DFT results

Within GGA-PBEsol, a (100) superlattice of rutile TiO2 and SnO2 (7 and 1 cation planes in turn, stress-free) (remark: not checked against measurements; the rutile cell can't hold a distortion that may lower it) is found to have an energy relative to 0.875 rutile TiO2 + 0.125 rutile SnO2 of 30.6 meV per formula unit.